Calculated properties

[PBEsol] MgZn (Pm-3m), at 2.5 GPa: average DOS within approximately ±0.2 eV of the Fermi level = 0.307 states/eV per atom, Fermi-surface average of v_F = 12.81 10⁵ m/s
[PBE] HgBa2CoO4 (P4/mmm, tetragonal): average DOS within approximately ±0.2 eV of the Fermi level = 0.367 states/eV per atom, near-E_F spin polarization = -49.57 %, maximum local spin moment = 1.591 μB
[revTPSS] PdPt2Ni (Pmmm, orthorhombic): average DOS within approximately ±0.2 eV of the Fermi level = 1.347 states/eV per atom, Fermi-surface average of v_F = 2.907 10⁵ m/s, near-E_F spin polarization = -36.78 %, maximum local spin moment = 0.898 μB
[BLYP] WMoS6 (P4/mmm): average DOS within approximately ±0.2 eV of the Fermi level = 0.647 states/eV per atom
[LDA] YPbNI2 (P-6m2) (remark: doubtful): average DOS within approximately ±0.2 eV of the Fermi level = 0.232 states/eV per atom
[PBEsol] VMoN2 (P4/mmm, tetragonal), at 9 GPa: average DOS within approximately ±0.2 eV of the Fermi level = 0.776 states/eV per atom, near-E_F spin polarization = 13.00 %
[WC] rock salt zirconium(III) nitride (Fm-3m, cubic): average DOS within approximately ±0.2 eV of the Fermi level = 0.329 states/eV per atom, Fermi-surface average of v_F = 10.29 10⁵ m/s
[PBE] TiPt3Si4 (Pm, monoclinic): average DOS within approximately ±0.2 eV of the Fermi level = 0.568 states/eV per atom
[PBEsol] ordered CoGe0.5Si2.5Pd (P4mm, tetragonal), on the lattice of Co2AgPd2Si5: average DOS within approximately ±0.2 eV of the Fermi level = 0.612 states/eV per atom
[LAK] Zr3TiN4 (P4/mmm), +1.5% biaxial strain in the (001) plane, other dimensions held: average DOS within approximately ±0.2 eV of the Fermi level = 0.382 states/eV per atom
[PBE] Mn3FeAs4 (Pm, monoclinic): average DOS within approximately ±0.2 eV of the Fermi level = 0.636 states/eV per atom, near-E_F spin polarization = -47.03 %, maximum local spin moment = 2.056 μB
[WC] CuAl3 (P4/mmm): average DOS within approximately ±0.2 eV of the Fermi level = 0.330 states/eV per atom, Fermi-surface average of v_F = 10.03 10⁵ m/s
[PBEsol] Hg2AsI (R3m, rhombohedral): average DOS within approximately ±0.2 eV of the Fermi level = 0.094 states/eV per atom
[LDA] VMo3N4 (P-3m1, trigonal): average DOS within approximately ±0.2 eV of the Fermi level = 0.433 states/eV per atom
[PBE] Pd2Ge (P63/mmc) (remark: doubtful: the k-mesh, or the interpolation on it, may be too coarse): average DOS within approximately ±0.2 eV of the Fermi level = 0.574 states/eV per atom
[LDA] Co3Ni3PdZn (P4mm, tetragonal): average DOS within approximately ±0.2 eV of the Fermi level = 1.209 states/eV per atom, near-E_F spin polarization = -71.42 %, maximum local spin moment = 1.679 μB
[AM05] ZrTaNb2N4 (P-6m2, hexagonal), +3% uniaxial strain along [0001], other dimensions held: average DOS within approximately ±0.2 eV of the Fermi level = 0.234 states/eV per atom
[SCAN] V3Mn3Sn2 (P-6m2, hexagonal) (remark: doubtful): average DOS within approximately ±0.2 eV of the Fermi level = 0.787 states/eV per atom, near-E_F spin polarization = -15.45 %, maximum local spin moment = 2.029 μB
[PBEsol] SrHgF3 (R3c, rhombohedral): average DOS within approximately ±0.2 eV of the Fermi level = 0.376 states/eV per atom
[SCAN] Pt6GeSi2 (P-6, hexagonal), -2% uniaxial strain along [0001]: average DOS within approximately ±0.2 eV of the Fermi level = 0.189 states/eV per atom
[PBEsol] ordered W0.5Mo0.5 (Cmmm, orthorhombic): average DOS within approximately ±0.2 eV of the Fermi level = 0.530 states/eV per atom, G_VRH = 140.1 GPa, polycrystalline Young's modulus (Hill) = 363.9 GPa, relative energy E_rel vs. the CsCl-type polymorph = 5.30 meV per atom
[r2SCAN] CsCl-type HfPd: average DOS within approximately ±0.2 eV of the Fermi level = 0.831 states/eV per atom, Fermi-surface average of v_F = 5.878 10⁵ m/s
[WC] SnGeSi (Imma) (remark: doubtful): average DOS within approximately ±0.2 eV of the Fermi level = 0.074 states/eV per atom
[PW91] VSnSe4, 2D sheet: average DOS within approximately ±0.2 eV of the Fermi level = 0.499 states/eV per atom, near-E_F spin polarization = 64.60 %, maximum local spin moment = 1.012 μB